DFT results

Sc at the Σ5 (210)[001] symmetric tilt grain boundary in fcc Rh (most stable site, one solute atom per 0.81 nm²) was studied in r²SCAN, where its shortest Sc-Rh distance from the solute equals 2.81 Å, its Bader charge of the Sc solute equals 1.63 e and its Voronoi volume of the Sc solute equals 16.8 Å³.
An H on metal at an O vacancy holding one H (charge -1; with two electrons trapped on metals) in amorphous phase of InGaZnO$_4$ (270 K/ps quench) was studied in HSE06 on r2SCAN geometries (remark: such values missed their lab check, which had only other elements; a learned potential made the glass; most sites may ionize in a larger cell; some sites aren't minima in HSE06; most sites include a lasting rearrangement of the glass; most sites are probably less stable than at charge +1), where its size of the quadrupole coupling C_Q of ²H (mean over 22 sites) equals 0.068 MHz, its size of the quadrupole coupling C_Q of ²H (lowest of 22 sites) equals 0.040 MHz, its size of the quadrupole coupling C_Q of ²H (highest of 22 sites) equals 0.103 MHz, its scatter (1σ) of the size of the quadrupole coupling C_Q of ²H (over 22 sites) equals 0.019 MHz, its size of the quadrupole coupling C_Q of ²H (mean over the 6 sites where it's bonded to 1 Ga) equals 0.077 MHz and its size of the quadrupole coupling C_Q of ²H (mean over the 3 sites where it's bonded to 1 Ga and 1 Zn) equals 0.070 MHz.
Within transition-state theory on optB88-vdW//r2SCAN+rVV10, the reaction HfCl4 → HfCl3* + Cl* at a full inhibitor layer of butanethiol (bound by BuSH → C4H9S* + ½ H2; 5.6 per nm²) on clean (100)-oriented TiN surface (10 Pa gas pressure, 1.78 nm² cell) (remark: not checked against measurements; from a constrained structure, not a true saddle; other bonds change too; the inhibitors move aside, over an unknown barrier; the reference layer relaxed to a lower form; the top may be a constrained point on the way into the layer; with estimated vibrations) is found to have a log10 of the reverse rate constant in s⁻¹ (250 °C) of -2.4.
SiHI$_2$_ad on the Si termination of tetragonal MoSi$_2$(112) already bearing O adatoms at an areal density of 12.1 nm⁻² (surface cell area 1.24 nm²) was studied in rev-vdW-DF2 (remark: the surface itself rearranges; the layer has a lower arrangement that the search missed; may include a further rebuilding of the surface), where its shortest bond from adsorbate I to surface Si equals 2.97 Å, its shortest bond from adsorbate Si to surface Si equals 2.41 Å, its longest I-Si bond length within the adsorbate equals 2.51 Å and its Si-H bond length within the adsorbate equals 1.50 Å.
Within PBE0-D3(BJ) on r2SCAN+rVV10 geometries, one N2 molecule in hydrogenated amorphous silicon carbonitride (SiCN:H) with 39% H (modelled as Si36N22C28H54) (at one cell's lowest site, centred 2.75 Å from the nearest atom of the undisturbed glass, closest contact N to H 2.67 Å) (remark: not checked against measurements; the glass is a bond-switching model) is found to have a solution energy (from the free gas, negative if bound) of -0.26 eV.
An O atom (bonded to 3 Ga; 3.25 Å from the defect) at an O vacancy (charge +2; the missing O was bonded to 1 In and 2 Ga; nearest metals Ga at 2.4 Å, In at 2.5 Å, Ga at 2.9 Å, Ga at 2.9 Å and Ga at 3.3 Å) in amorphous InGaZnO_x (In/Ga/Zn molar ratio 1/4/1) was studied in HSE06 on r2SCAN geometries (remark: such values missed their lab check; a learned potential made the glass), where its quadrupole coupling C_Q of ¹⁷O equals 4.82 MHz.
Within r2SCAN+rVV10, a full inhibitor layer of aniline (bound by aniline → C6H6N* + ½ H2) on bare Co(0001) slab (lateral cell area 1.47 nm², 2.0 molecules per square nanometre) (remark: this method missed its lab check on layers' densities and losses) is found to have a mean reaction energy per molecule of -1.33 eV and a reaction energy of putting back the most weakly held molecule of -1.34 eV.
Within transition-state theory on optB88-vdW//r2SCAN+rVV10 (no better than guessing on published processes), the initial uptake of (cyclopentadienyl)tris(dimethylamido)hafnium after the inhibitor acetylacetone (enol) (100 Pa; a full layer wherever it stays) on bare W(110) surface relative to amorphous SiO$_2$ with 4.1 OH nm⁻² (precursor partial pressure 10 Pa) (remark: r2SCAN+rVV10 missed its lab check on sticking probabilities; first steps on ideal surfaces, not a film's selectivity; one patch of a glass that a learned potential made; the slab has a lower form; this approach missed its lab check on selectivity; uptake on W(110) may be too low) is found to have a log10 of the uptake rate on W(110) over that on SiO2 (150 °C) of -26.9, a log10 of the uptake rate on W(110) over that on SiO2 (250 °C) of -23.9 and a log10 of the uptake rate on W(110) over that on SiO2 (350 °C) of -21.8.